DFT results

bare TiN(100) vs. amorphous SiO₂ (4.1 OH nm⁻²), initial uptake of (benzene)(1,3-cyclohexadiene)ruthenium after the inhibitor acetylacetone (enol) (100 Pa; a full layer wherever it stays), precursor gas at 10 Pa by transition-state theory on rev-vdW-DF2//r²SCAN+rVV10 (no better than guessing on published processes) (remark: this method missed its lab check on sticking probabilities; first steps on ideal surfaces, not a film's selectivity; one patch of a glass that a learned potential made; the limits are for a further step that takes 1 s or no time; the slab has a lower form; this approach missed its lab check on selectivity; uptake on SiO2 may be too low; uptake on TiN(100) may be too low) -> lower limit of log10 of the uptake rate on TiN(100) over that on SiO₂ at 150 °C -62.4, lower limit of log10 of the uptake rate on TiN(100) over that on SiO₂ at 250 °C -50.4, lower limit of log10 of the uptake rate on TiN(100) over that on SiO₂ at 350 °C -42.2, upper limit of the base-10 logarithm of the uptake rate on TiN(100) relative to SiO₂ at 150 °C -59.1, upper limit of the base-10 logarithm of the uptake rate on TiN(100) relative to SiO₂ at 250 °C -45.1, upper limit of the base-10 logarithm of the uptake rate on TiN(100) relative to SiO₂ at 350 °C -35.5